r²SCAN run on Hf2TiIr2In3 [Amm2], (010) surface, ending in In over Ir finished: work function = 4.52 eV
r²SCAN run on Mo₂As₃ [C2/m], (1 0 0) surface plane, As-terminated, with As and As beneath finished: work function = 5.29 eV
r2SCAN+rVV10 run on Bi2Ge3Te6 [R3m], (01-15) surface, ending in Ge over Te, Te, Bi and Ge finished: work function = 4.52 eV
r²SCAN run on Nb₆Co₁₆Si₇ G phase, (1 1 1) surface plane, terminated by 3 Nb, with 3 Co beneath finished: work function = 4.53 eV
r²SCAN run on C15 LuFe₂ [Fd3̄m], (1 1 1) surface plane, Fe-terminated, with Lu beneath finished: work function = 3.39 eV
r²SCAN run on Ca₄MgAu [F4̄3m], (1 0 0) surface plane, Ca-terminated, with 2 Ca beneath finished: work function = 2.79 eV
r²SCAN run on Y₃WB₇ [Cmcm], (0 1 0) surface plane, terminated by 2 B, with 2 Y beneath finished: work function = 3.58 eV
r²SCAN run on NbW₄Mo₃ [Pmmm], (0 0 1) surface plane, WMo-terminated, with WMo and WMo beneath finished: work function = 4.67 eV